Computed values

C on B's site next to a vacancy of B in BN (F-43m) (charge 0, spin 1, about Cs symmetry, nucleus: B with 4 N at 1.51 to 1.58 Å, 1.51 Å from the atom with the most spin) was studied in r2SCAN on HSE06 geometries (remark: in a test radical the isotropic part was over 25% off the all-electron value), where its isotropic component of the boron-11 hyperfine interaction equals -9.65 MHz and its axial part b of the boron-11 hyperfine tensor (where A∥ = a + 2b) equals 1.09 MHz.